DFT results

Calculations on the recoil ejection of Hf from the surface of hydroxylated m-HfO2(-111) (terminal OH: 2.3 nm⁻², bridging OH: 2.3 nm⁻²) with 3.1 nm⁻² F replacing OH (Hf launched straight out along the surface normal, 6×Hf-O + 1×Hf-F bonds, 2.01 Å under the highest atom, A = 1.31 nm², T = 0 K) with r²SCAN (remark: not checked against measurements) yield a frozen-atom removal energy (to take neutral Hf far away with every atom frozen) of 25.50 eV.